At the DFT (r2SCAN) level, zirconium impurity at the (10-11)[1-210] symmetric tilt boundary in hexagonal close-packed ruthenium (substituting for Ru 1.9 Å from the boundary plane, one solute atom per 0.66 nm²) (remark: this method missed its lab check) shows a segregation energy from substitutional solution in bulk ruthenium (negative when the solute is bound) of -0.07 eV.